Calculations on In3GaTeSe2S (P1) with rev-vdW-DF2 (remark: doubtful: the gap is so narrow that the bands may be inverted) yield a hole mass (harmonic mean over directions) of 0.130 m_e.

Calculations on N (C2/m) (at 1 GPa) with GLLB-SC (remark: doubtful: the differences between the cells may be largely numerical noise or rounding) yield a hole mass (harmonic mean over directions) of 5.101 m_e.

With DFT-PBEsol, we obtain for monoclinic Al6AsP5 (Cm) a hole mass (harmonic mean over directions) of 0.325 m_e.

Calculations on orthorhombic AgZnCdTlS4 (Ama2) with DFT-PBEsol (remark: doubtful: the gap is so narrow that the bands may be inverted) yield a hole mass (harmonic mean over directions) of 0.123 m_e.

With r2SCAN+rVV10, we obtain for Yb2O2S (P-3m1) (at 3 GPa) (remark: 4f levels left out) a hole mass (harmonic mean over directions) of 0.892 m_e.

With r2SCAN+rVV10, we obtain for monoclinic Ti2ZnBr4 (C2/m) (remark: doubtful: the gap is so narrow that the bands may be inverted) a hole mass (harmonic mean over directions) of 1.135 m_e.

Calculations on Na3GaI4 (I4/mmm) with DFT-r2SCAN yield a hole mass (harmonic mean over directions) of 0.337 m_e.

With DFT-r2SCAN, we obtain for monoclinic NaMg2AlSeS3 (Cm) (remark: doubtful) a hole mass (harmonic mean over directions) of 1.821 m_e.

With DFT-r2SCAN, we obtain for orthorhombic CdZn3Se3Te (Ima2) a hole mass (harmonic mean over directions) of 0.267 m_e and an energy relative to the R3m order of 3.276 meV/atom.

Calculations on monoclinic InBiSb2S3Te3 (Pm) with r2SCAN+D3(BJ) yield a hole mass (harmonic mean over directions) of 0.399 m_e and a median energy of the optical transitions of 2.413 eV.

With DFT-r2SCAN, we obtain for trigonal NaCuCdS2 (P3m1) (at a pressure of 3 GPa) (remark: doubtful) a hole mass (harmonic mean over directions) of 0.366 m_e.

With PBEsol+D3(BJ), we obtain for NaClF (I4/mmm) (+0.8% biaxial strain in the (110) plane) a hole mass (harmonic mean over directions) of 1.799 m_e.

With rVV10, we obtain for monoclinic C14H8Se2 (P2_1/c) (same cell size and shape as C14H8S2) a hole mass (harmonic mean over directions) of 1.856 m_e, a shear modulus (Hill average) of 7.68 GPa, a Young's modulus (Hill average) of 20.51 GPa and a Poisson's ratio (Hill average) of 0.335.

Calculations on rhombohedral Mg2PbZn2Te5 (R3m) with DFT-PBEsol yield a hole mass (harmonic mean over directions) of 0.765 m_e.

Calculations on trigonal MgCd3SSe3 (P3m1) (-4.5% (0001) biaxial strain) with DFT-r2SCAN yield a hole mass (harmonic mean over directions) of 0.365 m_e, an energy relative to the unstrained cell of 32.24 meV/atom and a mean in-plane stress, positive in tension of -4.198 GPa.

Calculations on monoclinic Sn3O4 (P2_1/c) (-0.75% strain applied along the [001] axis) with r2SCAN+rVV10 yield a hole mass (harmonic mean over directions) of 2.704 m_e, an energy relative to the unstrained cell of 0.276 meV/atom and a uniaxial stress, positive in tension of -0.663 GPa.